Computed values

Calculations on a Si dangling bond (backed by three C) with added OH near the interface of Al2O3 on 4H-SiC(0001) (0.9 Å into the 4H-SiC from its (0001) silicon-face interface with Al2O3 (interface 1)) with HISS (remark: one site in one model; the site was built around H, so may be tight; a lower structure may be missing; its depth differs with its charge; not checked against measurements) yield a passivation reaction energy (negative if exothermic) exchanging atoms with O2 molecules and H2 molecules (Fermi level at mid-gap of 4H-SiC) of -5.50 eV and a passivation reaction energy (negative if exothermic) from H2O, releasing 1/2 H2 (Fermi level at mid-gap of 4H-SiC) of -2.74 eV.